Computed values

| Crystal | Symmetry | Case | Functional | Remark | Result |
|---|---|---|---|---|---|
| Ca4Sn2N | I41/amd, tetragonal | (001) facet, slab thickness = 7.2 Å | DFT (r2SCAN) | - | surface energy γ 0.62 J m⁻² |
| ScGaO3 | R-3, rhombohedral | - | DFT (PBEsol) | - | formation energy -2.70 eV/atom |
| Nb3TiC2Sn2 | P3m1, trigonal | point defect Vac_C^0 (next to 6 Nb), pure-element reservoirs, 32-atom supercell | DFT (PBEsol) | doubtful | ΔE_f 2.18 eV |
| HfMoGe | Pnma, orthorhombic | (001) facet, slab thickness = 8.3 Å | DFT (r2SCAN) | - | mean nearest-neighbour (NN) spacing 2.627 Å; slab thickness d between the centres of the outermost atoms 6.640 Å; shortest interatomic contact 2.550 Å |